r2SCAN+rVV10 run on adsorbate-free m-ZrO2(-111), ligand transfer O* + CF4 → O-CF3* + F*, which hands F to a top Zr atom (originally bonded to 6 O), 1.33 nm² slab cell finished: QTAIM charge of the reacting Zr atom in the transition state = 2.72 e, QTAIM charge of the reacting O atom in the transition state = -1.13 e, QTAIM charge of the reacting C atom in the transition state = 2.38 e, QTAIM charge of the reacting F atom in the transition state = -0.63 e